{"formula": "Ca7Ga3N2", "sg": "Cmmm", "xc": "r2SCAN meta-GGA", "net magnetization [μ_B/atom]": 0.0}
{"formula": "Ca2RhZn", "sg": "P21/m, #11", "xc": "r2SCAN meta-GGA", "net magnetization [μ_B/atom]": 0.0}
{"formula": "Sr3P4", "sg": "Fdd2, #43", "xc": "r2SCAN+rVV10", "net magnetization [μ_B/atom]": 0.0}
{"formula": "Ru2Sn3", "sg": "I-42m, #121", "xc": "r2SCAN meta-GGA", "net magnetization [μ_B/atom]": 0.0}